Calculated properties

Task: estimate the GFN1-xTB (tight binding) result for Sn2Ge3Si7 (Cm) (+1.5% uniaxial strain along [001]).
Answer: energy relative to the unstrained cell 2.058 meV/atom and uniaxial stress, positive in tension 1.751 GPa

Task: estimate the rVV10 result for MnNBr (P-6m2) (under 4 GPa pressure) (remark: not the ground state).
Answer: magnetic moment 1.32 μB/atom

Q: What does MACE-MPA-0+D3(BJ) (machine-learned potential) give for TiGeO₄ (F-43m) (under 1.5 GPa pressure)?
A: The lowest optical phonon at the zone centre (negative if imaginary) is -109.3 cm⁻¹.

Q: What does PET-OMAD-S (machine-learned potential) give for SiC (P6₃/mmc)?
A: The energy relative to the R3m structure is 725.9 meV/atom.